Calculated properties

## tetragonal Cl4 Cu2 Zn1 in P-42m
PET-OMat-S (machine-learned potential) results
GH: 11.28 GPa
Hill Young's modulus EH: 29.68 GPa
single-crystal elastic constant C11: 35.53 GPa
single-crystal elastic constant C12: 21.09 GPa
single-crystal elastic constant C13: 23.03 GPa
single-crystal elastic constant C33: 35.38 GPa